DFT results

DFT (r2SCAN) predicts that the (11-20) facet of magnesium titanium carbide (MgTi2C) (R3m) (6.1 Å film) has a N(E) within ~0.2 eV of E_F of 0.766 states/eV per atom.